cubic TiMnPtIn (No. 216) by PET-OMat-S (machine-learned potential) (remark: without LO-TO splitting) → highest zone-center phonon 209 cm-1
BaMg3O4 (Cmmm) by MACE-MPA-0 (machine-learned potential) (remark: without LO-TO splitting) → highest zone-center phonon 560 cm-1
rhombohedral Mn6Co7 (No. 166) by MEAM (force field) (remark: without LO-TO splitting) → highest zone-center phonon 381 cm-1
tetragonal Pd5Li2Sb (No. 139) by PET-OMat-S (machine-learned potential) (remark: without LO-TO splitting) → highest zone-center phonon 415 cm-1
tetragonal Sc2Cu11AuIn2 (No. 139) by PET-OMat-S (machine-learned potential) (remark: without LO-TO splitting) → highest zone-center phonon 245 cm-1
triclinic C18H18Br2N2O2 (No. 2), external pressure of 1 GPa by PET-MAD-S 1.6+D3(BJ) (machine-learned potential) (remark: without LO-TO splitting) → highest zone-center phonon 3419 cm-1
tetragonal CoNi4 (No. 87) by r²SCAN (remark: without LO-TO splitting) → highest zone-center phonon 265 cm-1
orthorhombic Gd3Fe3AlGa2 (No. 38) by PET-OMat-S (machine-learned potential) (remark: without LO-TO splitting) → highest zone-center phonon 233 cm-1